Q: What does HSE06 hybrid DFT give for the (11-20) surface of Rb2MgFeH6 (P-3m1) (11.9 Å film)?
A: The electron affinity is 1.53 eV.

Q: What does HSE06 hybrid DFT give for monoclinic Rh2PdPtO4 (#10)?
A: The density of states within about 0.4 eV of the Fermi level is 0.085 states/eV per atom.

Q: What does DFT (PBEsol) give for substitutional W on the Sn site (W(Sn)) in hexagonal Cu3Sn (#194) (16.7% W doping)?
A: The density of states within about 0.4 eV of the Fermi level is 0.364 states/eV per atom.

Task: estimate the WC result for the (10-10) surface plane of hexagonal YPdZn (#189) (film 6.2 angstroms in thickness).
Answer: work function 2.72 eV